According to Boltzmann equation in the hybrid HSE06, MgGaVO4 [P4122] (remark: without scattering by spins) has a HSE06 Boltzmann-transport lattice thermal conductivity anisotropy (highest/lowest direction) at room temperature of 1.04, a phonon thermal conductivity κph in the direction where it is lowest, from the Boltzmann equation with HSE06 at room temperature of 28.41 W/m-K, an average κL at room temperature (HSE06, BTE) of 29.26 W/m-K and a HSE06 mean lattice thermal conductivity κ_lat at room temperature including boundary scattering in 50 nm grains of 9.2 W/m-K.
At the Boltzmann equation in the hybrid HSE06 level, In₂GeTe [I-42d] (remark: k-mesh untested) shows a HSE06 Boltzmann-transport lattice thermal conductivity anisotropy (highest/lowest direction) at room temperature of 1.12, a phonon thermal conductivity κph in the direction where it is lowest, from the Boltzmann equation with HSE06 at room temperature of 5.09 W/m-K and an orientation-averaged phonon thermal conductivity at room temperature calculated with the HSE06 hybrid functional of 5.5 W/m-K.